1. amorphous form of InGaZnO4, Zn atom (bonded to 4 O; to 5 O without the defect; 2.38 Å from the defect) at an O vacancy (charge 0; the missing O was bonded to 1 In, 1 Ga and 2 Zn; nearest metals In at 1.7 Å, Ga at 1.7 Å, Zn at 2.4 Å, Zn at 2.8 Å and In at 3.6 Å): HSE06 on r²SCAN geometries (remark: such values missed their lab check; a learned potential made the glass) ⁶⁷Zn NMR quadrupolar coupling parameter C_Q 25.3 MHz
2. amorphous mixed oxide of indium, gallium and zinc in the atomic proportions 1:1:4, Zn atom (with a share of the trapped electrons; neighbours O at 1.96 and 1.97 Å; nearest metal Zn at 2.42 Å; 1.66 Å from the defect) at an O vacancy holding one H (charge -1; as H on metal; the missing O was bonded to 4 Zn; nearest metals Zn at 1.5 Å, Zn at 1.7 Å, In at 2.1 Å, Zn at 2.7 Å and Zn at 3.3 Å): LAK on r²SCAN geometries (remark: such values missed their lab check; a learned potential made the glass; it may ionize in a larger cell; metals trap two of the electrons, and in HSE06 such forms are almost never as stable as charge +1) ⁶⁷Zn NMR quadrupolar coupling parameter C_Q 38.8 MHz, η (EFG) 0.33
3. amorphous mixed oxide of indium, gallium and zinc in the atomic proportions 1:1:2, Zn atom (bonded to 4 O; 2.94 Å from the defect) at interstitial H (charge +1; as a hydroxyl; nearest metals Zn at 2.5 Å, Zn at 2.6 Å, In at 2.8 Å, Zn at 2.8 Å and Zn at 2.9 Å): LAK on r²SCAN geometries (remark: such values missed their lab check; a learned potential made the glass) ⁶⁷Zn NMR quadrupolar coupling parameter C_Q -17.6 MHz
4. amorphous mixed oxide of indium, gallium and zinc in the atomic proportions 1:3:6, Zn atom (bonded to 4 O at 1.91 to 1.98 Å), pristine, quenched model 1: LAK on r²SCAN geometries (remark: such values missed their lab check; a learned potential made the glass) ⁶⁷Zn NMR quadrupolar coupling parameter C_Q -14.8 MHz
5. In-Zn-O in the amorphous phase (In:Zn at. ratio 1:3), Zn atom (bonded to 4 O at 1.89 to 2.04 Å) (the lower in coupling of 2 such), pristine, quenched model 3: r²SCAN with semicore states (remark: such values missed their lab check; a learned potential made the glass) ⁶⁷Zn NMR quadrupolar coupling parameter C_Q -27.1 MHz
6. amorphous mixed oxide of indium, gallium and zinc in the atomic proportions 2:1:2, Zn atom (bonded to 4 O at 1.90 to 2.33 Å), pristine, quenched model 4: HSE06 on r²SCAN geometries (remark: such values missed their lab check; a learned potential made the glass) ⁶⁷Zn NMR quadrupolar coupling parameter C_Q 30.9 MHz
7. amorphous In-Ga-Zn oxide (In:Ga:Zn = 2:1:1), Zn atom (bonded to 4 O; 3.44 Å from the defect) at an O vacancy holding one H (charge +1; as H on metal; the missing O was bonded to 1 In, 1 Ga and 2 Zn; nearest metals In at 1.9 Å, Zn at 2.0 Å, Zn at 2.1 Å, Ga at 2.2 Å and Ga at 3.6 Å): HSE06 on r²SCAN geometries (remark: such values missed their lab check; a learned potential made the glass) ⁶⁷Zn NMR quadrupolar coupling parameter C_Q 16.0 MHz
8. Ga-Zn-O in the amorphous phase (Ga:Zn at. ratio 1:2), Zn atom (bonded to 4 O; 3.02 Å from the defect) at an O vacancy holding two H (charge 0; as two H on metals; the missing O was bonded to 2 Ga and 1 Zn; nearest metals Ga at 1.8 Å, Zn at 2.0 Å, Zn at 2.5 Å, Zn at 2.6 Å and Zn at 3.5 Å): DFT (r2SCAN) (remark: such values missed their lab check; a learned potential made the glass; includes a lasting rearrangement of the glass) ⁶⁷Zn NMR quadrupolar coupling parameter C_Q 12.9 MHz, η (EFG) 0.83